Simulation summary

formula & case & functional & remark & result \\
\hline
dissociation of adsorbed cyclo[C(CC)CCC(CH)CHCH] into cyclo[C(C)CCC(CC)CHCH]* and H* on Ru(10$\bar{1}$5) & - & harmonic transition-state theory on r2SCAN+rVV10//rev-vdW-DF2 & the same calculation in rev-vdW-DF2 missed its lab check on barriers & base-10 logarithm of the forward reaction rate constant in s⁻¹ at 200 °C 6.0; base-10 logarithm of the forward reaction rate constant in s⁻¹ at 300 °C 7.3; base-10 logarithm of the forward reaction rate constant in s⁻¹ at 400 °C 8.2; log10 k$_{b}$ (s⁻¹ per site, unit coverages) at 300 °C 6.9 \\
the reaction Mo(CH2CHCH2)Cp(CO)2* → Mo(CH2CHCH2)Cp(CO)* + CO* on Mo(110) precovered with 2.9 CH2CHCH2 per nm² & 1.75 nm² cell & harmonic transition-state theory on RPBE//rev-vdW-DF2 & the layer rearranges into a higher form than its reference, and a lower one may exist; an adsorbed state may be short-lived; the search may have missed a lower arrangement of the layer; only an estimate, as no saddle converged; may be too fast, as any rise to the separated fragments isn't counted; the reactant is unbound in this method, so this means little & base-10 logarithm of the forward reaction rate constant in s⁻¹ at 200 °C 7.6; base-10 logarithm of the forward reaction rate constant in s⁻¹ at 300 °C 8.5; base-10 logarithm of the forward reaction rate constant in s⁻¹ at 400 °C 9.2 \\